- Sn2Ni3Co (No. 164): DFT-PBEsol density of states within about 0.2 eV of the Fermi level 0.683 states/eV per atom
- Sn4Au3Co (No. 164): DFT-PBEsol energy of formation -0.19 eV per atom
- TaRbBr3 (No. 194): DFT-PBEsol volume 29.0 Å³ per atom
- Y2CAt2 (No. 164): rev-vdW-DF2 (remark: doubtful: the gap is so narrow that the bands may be crossed or inverted) calculated band gap 0.04 eV
- Hf2Zr2CN3 (P3m1): DFT-PBEsol (remark: without LO-TO splitting) top optical phonon 693 cm⁻¹
- Pb2SeTe (No. 74): GAM volume 35.6 Å³ per atom
- ZnInF6 (R-3), +2.4% uniaxial strain along [0001], other dimensions held: DFT-r2SCAN density of states within about 0.2 eV of the Fermi level 0.948 states/eV per atom, energy relative to the unstrained cell 1.074 meV/atom, uniaxial stress, positive in tension 1.901 GPa
- CoFe (Pnma): DFT-HSE06 net moment 2.46 μB per atom [experiment: CoFe (Pm-3m): saturation moment per atom 2.5 μB (0 K)]
- CoPtBa2Sb2 (No. 187): DFT-r2SCAN (remark: doubtful; without LO-TO splitting) top optical phonon 179 cm⁻¹
- Pb5Sn2Si (No. 25): PET-OMat-S (machine-learned potential) energy of formation 0.28 eV per atom
- GaRuMn2 (No. 123), under 4 GPa: DFT-PBEsol density of states within about 0.4 eV of the Fermi level 0.730 states/eV per atom, largest spin moment on one atom 2.763 μB
- Al4ScY3O12 (No. 6): DFT-PBEsol bulk modulus 207 GPa
- CaN6 (Fddd), -3.6% biaxial strain in the (100) plane: DFT-PBEsol mean electron mass 0.79 electron masses
- BaSrCa4P2Bi2 (I4mm): DFT-HSE06 calculated band gap 1.60 eV
- gamma-molybdenum monocarbide: DFT (LDA) density of states within about 0.2 eV of the Fermi level 0.217 states/eV per atom, mean Fermi velocity 5.571 10⁵ m/s
- Pd4RuFe3Sc8 (No. 139), +1% axial strain in the [001] direction: DFT-r2SCAN density of states within about 0.4 eV of the Fermi level 0.338 states/eV per atom, energy relative to the unstrained cell 0.816 meV/atom, uniaxial stress, positive in tension 1.776 GPa
- Cd6S2Se3Te (Cm): DFT-HSE06 calculated band gap 1.24 eV
- NiRu5Si6 (No. 12), -2% axial strain in the [010] direction: DFT-PBEsol volume 12.1 Å³ per atom
- NbV2Ge2 (No. 127): HLE17 density of states within about 0.2 eV of the Fermi level 0.892 states/eV per atom
- GaAsS4 (I-4), on the lattice of InAsS4: DFT-PBEsol mean distance to the nearest neighbour 2.215 Å, mean distance from the Ga site to its 4 nearest neighbours 2.300 Å
- hexagonal gadolinium sesquioxide: PBE0 (remark: doubtful: the k-points may have missed a band edge, or a crossing of bands) calculated band gap 6.31 eV [experiment: Gd2O3 (bixbyite, Ia-3): band gap 5.3 eV]
- In3AlAs4 (Cm), P1 order with 46% unlike pairs: MACE-MPA-0 (machine-learned potential) volume 28.0 Å³ per atom
- BeSe2 (No. 194), under 2 GPa: PET-MAD-S 1.6 (machine-learned potential) volume 18.5 Å³ per atom
- SnTiS2Se2 (No. 12): PBEsol+DMFT largest lasting moment of a d shell in the paramagnet 0.035 μB, largest instantaneous moment of a d shell 1.431 μB, mass enhancement of the quasiparticles 1.027
- Ti3HfC2N2 (No. 47), (001)-plane biaxial strain: -0.5%: DFT-r2SCAN calculated band gap 0.00 eV
- MgTi3Ni4 (R-3m): rMS-RPBEl (remark: doubtful: it includes the strain energy of another functional's geometry) energy of formation -0.35 eV per atom
- MnRu (No. 123): DFT (LDA) density of states within about 0.4 eV of the Fermi level 1.240 states/eV per atom, largest spin moment on one atom 1.055 μB
- Ta3TiSi2C6 (No. 156): DFT-r2SCAN lattice constant a 3.277 Å, lattice constant c 16.44 Å, density 7.811 g/cm³, mean distance to the nearest neighbour 1.980 Å
- InFeGaF6 (C2): HISS net moment 0.44 μB per atom
- AlVO3 (No. 194): DFT-HSE06 largest spin moment on one atom 1.877 μB
- In5Au3Ag3Cu (No. 156): PET-OMat-S (machine-learned potential) (remark: without LO-TO splitting) top optical phonon 189 cm⁻¹
- Al4In2YGd (No. 123): DFT-r2SCAN bulk modulus 71 GPa